Calculated properties

molybdenum disulfide, isolated sheet, +1.6% in-plane uniaxial strain perpendicular to the shortest lattice vector
functional: LDA
ionization potential (IP): 6.1 eV

halite (sodium chloride)
functional: r²SCAN
computed bandgap: 6.0 eV
experiment: band gap = 8.97 eV

orthorhombic TiV in Cmmm, keeping the TiNb lattice
functional: LDA
remark: without LO-TO splitting
highest Γ-point phonon frequency: 174 cm⁻¹

cubic silver sulfide in Pn-3m
functional: PBE+D3
modulus of rigidity (Hill average): 0.79 GPa
Hill Young's modulus EH: 2.35 GPa
single-crystal elastic constant C11: 52.81 GPa
single-crystal elastic constant C12: 51.93 GPa
single-crystal elastic constant C44: 1.17 GPa

cubic Sc3BSn in Pm-3m
functional: PBEsol
bulk elastic modulus: 89 GPa

Sr2NF in R-3m
functional: PBE
modulus of rigidity (Hill average): 32.44 GPa
Hill Young's modulus EH: 81.15 GPa
single-crystal elastic constant C11: 118.3 GPa
single-crystal elastic constant C12: 32.23 GPa
single-crystal elastic constant C13: 27.65 GPa

rhombohedral Ga7Te10 in R32
functional: HSE06@PBE
computed minimum direct energy gap: 1.626 eV

tetragonal CePtGa3 in I-4m2
functional: PBEsol
remark: doubtful
density of states N(E) averaged over approximately EF ± 0.2 eV: 1.323 states/eV per atom
spin polarization near the Fermi level: 57.67 %

La3NiGe6 in Cmcm
functional: PBE
cell volume per atom: 23 A^3/atom

rhombohedral LaC3O6H3 in R3m
functional: r²SCAN
computed bandgap: 4.6 eV

MoSSe, sheet
functional: HSE06@PBE
remark: doubtful
ionization potential (IP): 6.1 eV

monoclinic SnHgSeTe in Pm, ε_biax = +1.6% in the (100) plane, all other strains zero
functional: vdW-DF
remark: doubtful: the k-mesh, or the interpolation on it, may be too coarse
density of states N(E) averaged over approximately EF ± 0.2 eV: 0.372 states/eV per atom

In2PAs in Ama2
functional: PBEsol
ρ: 5.203 g/cm3
mean NN distance: 2.567 Å
cell length a: 8.468 Å
length of lattice vector b: 8.466 Å
unit-cell parameter c: 11.95 Å

trigonal Ti3Ta3Al2C4 in P-3m1, (0001) plane strained biaxially by +1.2%
functional: PBE
εzz (z normal to the (0001) plane): -0.703 %

tetragonal ZrNbCN in P4/mmm, ε_biax = +1% in the (001) plane, all other strains zero
functional: LDA (VWN)
density of states N(E) averaged over approximately EF ± 0.2 eV: 0.369 states/eV per atom
mean Fermi velocity ⟨vF⟩: 7.703 10⁵ m/s

tin selenide, isolated sheet, strained +4.8% along both in-plane axes
functional: r²SCAN
ΔE vs. the undeformed cell: 25.30 meV/atom
average in-plane stress (tensile positive): 1.560 N/m

monoclinic SnMgO2 in P2_1/m
functional: LDA
hole conductivity effective mass (directional harmonic mean): 1.101 m0

tetragonal TaVS5 in I4mm
functional: MACE-MPA-0 (machine-learned potential)
cell volume per atom: 32 A^3/atom

inverse perovskite Sc3AlN
functional: MACE-MPA-0 (machine-learned potential)
bulk elastic modulus: 105 GPa

rhombohedral La2YAlO6 in R-3
functional: HSE06
computed minimum direct energy gap: 6.228 eV

tetragonal ScMn5Sn2C2 in I4/mmm, ε_biax = +1.5% in the (110) plane, all other strains zero
functional: MACE-MPA-0 (machine-learned potential)
ΔE vs. the undeformed cell: 4.184 meV/atom
⟨σ∥⟩ (tension positive): 3.251 GPa

ordered InTe0.5Se0.5, isolated sheet
functional: PBE
remark: without LO-TO splitting
highest Γ-point phonon frequency: 209 cm⁻¹

orthorhombic CdSSe4 in Pmn2_1
functional: PBE0
computed bandgap: 1.9 eV

tetragonal Pb2HfTiO6 in P4mm, (001) plane strained biaxially by -2%
functional: PBE
computed bandgap: 2.4 eV

trigonal InGa2ScN4 in P3m1, +1% strain along [0001], no Poisson relaxation
functional: PBEsol
remark: doubtful
static relative permittivity: 12

Al4Te2SeS, isolated sheet
functional: PBEsol
computed bandgap: 1.2 eV

tetragonal HfSnSi2O8 in I-4m2, (001) plane strained biaxially by -0.5%
functional: MACE-MPA-0 (machine-learned potential)
cell volume per atom: 11 A^3/atom

CdCuSn2O6 in R3
functional: r2SCAN+rVV10
magnetic moment: 0.1 μB per atom

monoclinic TiMo in C2/m, +2.25% uniaxial strain parallel to [001]
functional: EAM (force field)
ΔE vs. the undeformed cell: 2.923 meV/atom
uniaxial tensile stress (negative in compression): 2.370 GPa

cubic Fe7Co in Im-3m, -2% uniaxial strain parallel to [110]
functional: PBE
cell volume per atom: 11 A^3/atom

cubic CoMgTi4O8 in F-43m
functional: PBEsol
ρ: 4.521 g/cm3
mean NN distance: 1.965 Å
cell length a: 8.395 Å
mean bond length between the Ti site and its 6 nearest neighbours: 2.028 Å

wurtzite boron arsenide, (0001) plane strained biaxially by -2.4%
functional: r²SCAN
ΔE vs. the undeformed cell: 21.20 meV/atom
⟨σ∥⟩ (tension positive): -10.72 GPa